Simulation summary

Calculations on Cd₅Hg₂STe₆ in Cm, monoclinic (biaxially strained by +2.4% in the (001) plane, cell otherwise fixed) with HSE06 yield an average nearest-neighbour interatomic distance of 2.802 Å, a shortest Te–neighbor distance in the first coordination shell of 2.862 Å and a longest Te–neighbour distance in the first coordination sphere of 2.939 Å.
With LDA, we obtain for Mg₂ZnAl in P1, triclinic (remark: doubtful: it includes the strain energy of another functional's geometry) an E − E(Amm2 ordering) of -5.176 meV per atom.
With HSE06+D3, we obtain for ordered ZrSe₁.₅Te₀.₅ in C2/m, monoclinic (uniaxial [010] strain of +1.5%, laterally clamped) a calculated electronic band gap of 0.58 eV.
With PET-OMat-S (machine-learned potential), we obtain for Co₂TiSi₂ in I4/mmm, tetragonal a compression modulus of 174 GPa.
Calculations on SrPbO₃ in I4/mcm, tetragonal with r²SCAN yield a hole conductivity effective mass (directional harmonic mean) of 0.594 m_0.
Calculations on CrTa₄NbC₆ in P2/m, monoclinic with r²SCAN yield a density of states within about 0.4 eV of the Fermi energy of 0.299 states/eV per atom, an electron spin polarization in an energy window around E_F of 2.15 %, a polycrystalline shear modulus in the Voigt-Reuss-Hill approximation of 212.2 GPa, a modulus of elasticity (Hill average) of 517.3 GPa, a maximum spin magnetic moment on a single atom of 2.369 Bohr magnetons and a Hill-averaged Poisson ratio of 0.219.
With r²SCAN, we obtain for AuBe5-type LuCu₅ a density of states within about 0.2 eV of the Fermi energy of 0.539 states/eV per atom.
Calculations on V₆Ru₇ in R3̄m, rhombohedral (-0.75% strain applied along the [0001] axis) with r²SCAN yield a unit-cell parameter a of 4.776 Å, a unit cell dimension c of 26.44 Å, a mass density of 9.664 g/cm3, an average nearest-neighbour interatomic distance of 2.491 Å, a shortest Ru–neighbor distance in the first coordination shell of 2.374 Å and a longest Ru–neighbour distance in the first coordination sphere of 3.005 Å.
Calculations on F in R3̄m, rhombohedral (under 6 GPa pressure) with SevenNet-0+D3(BJ) (machine-learned potential) (remark: doubtful: it relaxed to a cell whose proportions differ from the given one's by over 8%) yield an average volume per atom of 12.6 Å³/atom.
Calculations on Co2Ag2Cu3 in R3m (at 9 GPa) with EAM (force field) yield an average volume per atom of 12.6 Å³/atom.
With TM, we obtain for Sc4CuSeS2 in P2/m an average volume per atom of 18.3 Å³/atom.
With rVV10, we obtain for CSe2 in P42/mnm (at 3 GPa) an average volume per atom of 24.1 Å³/atom.